| crystal | space group | functional | remark | result |
|---|---|---|---|---|
| orthorhombic Ba-La-Au compound BaLaAu₂ | Pmn2₁ | DFT (r2SCAN) | - | states at Fermi level with spin-orbit coupling 0.81 per eV per atom |
| orthorhombic sodium thallium iridium fluoride (Na₂TlIrF₈) | Cmmm | r2SCAN shifted to the HSE06 gap | - | refractive index at 589 nm (along a) 1.62; refractive index at 589 nm (along b) 1.61; refractive index at 589 nm (along c) 2.77 |
| tetragonal Ba₂Ca₂BiSbS | I4mm | r2SCAN+rVV10 | - | volume 35.4 Å³ per atom |
| orthorhombic scandium tungsten boride (Sc₃WB₇) | Cmcm | DFT (r2SCAN) | - | shear modulus 189 GPa; Young's modulus 433 GPa; Poisson ratio 0.15; density 5.72 g/cm³; hydrostatic bulk modulus 203 GPa; universal anisotropy index 0.15 |
| trigonal sodium thallium indium chloride (NaTlInCl₆) | P3̄1c | r2SCAN+rVV10 | - | energy above hull 75 meV/atom; cohesive energy 2.96 eV/atom; density 3.85 g/cm³; formation energy with spin-orbit coupling -1.390 eV/atom |
| hexagonal silver copper scandium oxide (AgCuSc₂O₄) | P6̄m2 | DFT (r2SCAN) | - | gap slope with pressure 19.6 meV/GPa; computed gap slope with log volume -2.70 eV; computed least direct gap slope with log volume 0.06 eV; hydrostatic bulk modulus 137 GPa |
| tetragonal PaAgSbN | P4/nmm | DFT (r2SCAN) | - | volume 19.6 Å³ per atom |
| tetragonal bismuth oxide (Bi₂O₃) | P4₂/nmc | r2SCAN + spin-orbit coupling | - | valence spin splitting 0.00 meV; valence spin splitting coefficient α 0.00 eV Å; conduction spin splitting 0.00 meV; conduction spin splitting coefficient α 0.00 eV Å |
| orthorhombic Hf-Zr compound HfZr₂ | Cmcm | DFT (r2SCAN) | - | elastic constant (C11) 169 GPa; elastic constant (C12) 63.7 GPa; elastic constant (C13) 66.3 GPa; elastic constant (C22) 171 GPa; elastic constant (C23) 61.1 GPa; elastic constant (C33) 183 GPa |
| orthorhombic V-Ru compound VRu₃ | Pmm2 | DFT (r2SCAN) | - | absorption of a small sphere in water (400 to 700 nm) 6.2 μm²/μm³; absorption of a small sphere in water (700 to 1350 nm) 2.6 μm²/μm³ |
| NbV4W3 | Pmmm | DFT (r2SCAN) | - | formation energy -0.04 eV per atom |
| lomonosovite (Na₅Ti₂Si₂O₉(PO₄)) | - | r2SCAN shifted to the HSE06 gap | - | refractive index at 589 nm (at 41° from b) 1.74; refractive index at 589 nm (at 20° from a) 1.78; refractive index at 589 nm (at 49° from b) 1.81 |
| Ca2Rh3Ir3B4 | P2/m | DFT (r2SCAN) | - | resistivity times mean free path along worst axis 24.9 ×10⁻¹⁶ Ω m² |
| rhombohedral erbium iron iodide (Er₇FeI₁₂) | R3̄ | r2SCAN+rVV10 | - | mean Bader charge (Er) 1.56 e; mean Bader charge (Fe) -2.63 e; mean Bader charge (I) -0.69 e |
| rhombohedral titanium rhodium carbide (Ti₂RhC) | R3̄m | DFT (r2SCAN) | - | interband ε2 (0.5 eV) 55; interband ε2 (0.75 eV) 48; interband ε2 (1 eV) 39; interband ε2 (1.25 eV) 25; interband ε2 (1.5 eV) 17; interband ε2 (2 eV) 20 |
| tetragonal Co-Rh-Pd compound Co₂RhPd | P4/mmm | DFT (r2SCAN) | - | magnetisation 1.24 T; spin polarisation at Fermi level -60 % |
| monoclinic Cd₂TeO₅ | C2/c | DFT (r2SCAN) | - | computed least direct gap with spin-orbit coupling 1.21 eV |
| Ba3SnCl8 | I4/mmm | r2SCAN+rVV10 | - | mean Bader charge (Ba) 1.62 e; mean Bader charge (Sn) 1.41 e; mean Bader charge (Cl) -0.78 e |
| orthorhombic scandium neptunium oxide (ScNpO₃) | Pnma | DFT (r2SCAN) | - | net magnetic moment 0.00 μB per atom |
| orthorhombic yttrium silicide (Y₂Si₃) | Cmcm | DFT (r2SCAN) | - | resistivity times mean free path along worst axis 37.5 ×10⁻¹⁶ Ω m² |
| Ca2MgPt2Ga3 | Cm | DFT (r2SCAN) | metallic, and in good metals electrons carry most of the heat | bulk over shear modulus 2.09; longitudinal sound speed 3.80 km/s; transverse sound speed 2.05 km/s; mean sound speed 2.29 km/s; Debye temperature 251 K; minimum lattice thermal conductivity 0.60 W/(m K) |
| RbYbInSe3 | Cmcm | r2SCAN+rVV10 | - | mean Bader basin volume (Rb) 29.1 Å³; mean Bader basin volume (Yb) 16.7 Å³; mean Bader basin volume (In) 20.1 Å³; mean Bader basin volume (Se) 39.0 Å³ |
| monoclinic lithium thallium uranium sulfide (LiTl₂U₂S₆) | C2/m | r2SCAN+rVV10 | - | electrons per atom (filled shells, Tl 6s) 1.9; band centre from the Fermi level (filled shells, Tl 6s) -4.82 eV; electrons per atom (filled shells, Tl 6p) 0.9; electrons per atom (filled shells, U 6d) 2.5; electrons per atom (filled shells, U 5f) 2.8; band centre from the Fermi level (filled shells, U 5f) -1.42 eV |
| orthorhombic In-Ga compound InGa₅ | Cmmm | DFT (r2SCAN) | - | unscreened plasma energy of free electrons 10.89 eV; least unscreened plasma energy over polarisations 10.54 eV; lowest plasmon 13.06 eV; plasmonic quality −ε1/ε2 at 633 nm 2.6; sunlight absorbed by an opaque piece 9 %; daylight through a 10 nm film 9 % |